Simulation summary

the reaction Ru(C₂H₅)Cl(CO)₃* + H* → RuCl(CO)₃* + C₂H₆* on Al-terminated RuAl(100) was studied in rev-vdW-DF2 (remark: this method puts whole depositions too far uphill), where its ΔE of reaction with adsorbates at infinite separation equals -0.85 eV.